Computed values

At the r²SCAN level, Ca3Al3N5 in P-1 (at 300 K) shows a cubic forces at classical thermal displacements percent of harmonic of 14, a four phonon percent of heat carrying phonons scattering of 11 and a tunnelling percent of conductivity of 11.
According to r2SCAN+rVV10, YScSe$_{3}$ in R3 (600 K) has a cubic forces at classical thermal displacements percent of harmonic of 26, a four phonon percent of heat carrying phonons scattering of 8 and a tunnelling percent of conductivity of 14.
According to r²SCAN, rhombohedral BaTiO$_{3}$ (300 K) has a cubic forces at classical thermal displacements percent of harmonic of 14, a four phonon percent of heat carrying phonons scattering of 6 and a tunnelling percent of conductivity of 5.
According to r2SCAN+U, MnPdAsO$_{6}$ in C2/c (600 K) has a cubic forces at classical thermal displacements percent of harmonic of 17, a four phonon percent of heat carrying phonons scattering of 5 and a tunnelling percent of conductivity of 9.
At the r2SCAN+U level, inverse spinel CuFe$_{2}$O$_{4}$ in Imma (300 K) shows a cubic forces at classical thermal displacements percent of harmonic of 18, a four phonon percent of heat carrying phonons scattering of 7 and a tunnelling percent of conductivity of 3.
At the r2SCAN+rVV10 level, Ba$_{2}$ScGaS$_{5}$ in Cmc2$_{1}$ (600 K) shows a cubic forces at classical thermal displacements percent of harmonic of 27, a four phonon percent of heat carrying phonons scattering of 12 and a tunnelling percent of conductivity of 14.
According to r²SCAN, cubic perovskite BaSnO$_{3}$ (600 K) has a cubic forces at classical thermal displacements percent of harmonic of 21, a four phonon percent of heat carrying phonons scattering of 20 and a tunnelling percent of conductivity of 10.
According to r²SCAN, Hf in P6/mmm (at 300 K) has a cubic forces at classical thermal displacements percent of harmonic of 13, a four phonon percent of heat carrying phonons scattering of 12 and a tunnelling percent of conductivity of 1.
At the r2SCAN+rVV10 level, BiInTe$_{2}$ in R3m (300 K) shows a cubic forces at classical thermal displacements percent of harmonic of 27, a four phonon percent of heat carrying phonons scattering of 18 and a tunnelling percent of conductivity of 16.
At the r2SCAN+rVV10 level, CuIn$_{3}$P$_{2}$Te$_{2}$ in P$\bar{4}$m2 (300 K) shows a cubic forces at classical thermal displacements percent of harmonic of 19, a four phonon percent of heat carrying phonons scattering of 19 and a tunnelling percent of conductivity of 0.00.
According to r2SCAN+rVV10, Cs2Pd3Te4 in Fmmm (at 300 K) has a cubic forces at classical thermal displacements percent of harmonic of 24, a four phonon percent of heat carrying phonons scattering of 13 and a tunnelling percent of conductivity of 6.
According to r²SCAN, YP$_{5}$O$_{14}$ in C2/c (300 K) has a cubic forces at classical thermal displacements percent of harmonic of 13, a four phonon percent of heat carrying phonons scattering of 25 and a tunnelling percent of conductivity of 38.
At the r²SCAN level, Sr$_{2}$(O$_{2}$)F$_{2}$ in C2/m (300 K) shows a cubic forces at classical thermal displacements percent of harmonic of 22, a four phonon percent of heat carrying phonons scattering of 12 and a tunnelling percent of conductivity of 5.
At the r²SCAN level, LuCuO$_{2}$ in R$\bar{3}$m (600 K) shows a cubic forces at classical thermal displacements percent of harmonic of 27, a four phonon percent of heat carrying phonons scattering of 24 and a tunnelling percent of conductivity of 2.
According to r²SCAN, BaP10 in Cmc21 (at 300 K) has a cubic forces at classical thermal displacements percent of harmonic of 16, a four phonon percent of heat carrying phonons scattering of 11 and a tunnelling percent of conductivity of 6.
According to r²SCAN, Mg$_{2}$MnCr$_{3}$S$_{8}$ in R$\bar{3}$m (300 K) has a cubic forces at classical thermal displacements percent of harmonic of 17, a four phonon percent of heat carrying phonons scattering of 5 and a tunnelling percent of conductivity of 3.